| Crystal | Symmetry | Method | Remark | Result |
|---|---|---|---|---|
| orthorhombic MnPd2 intermetallic | Immm | DFT (PBEsol) | not the ground state | net magnetic moment μ 1.45 μ_B/atom |
| hexagonal Ca3NBi | P63/mmc | hybrid DFT (HSE06) | - | E_f -1.03 eV atom⁻¹ |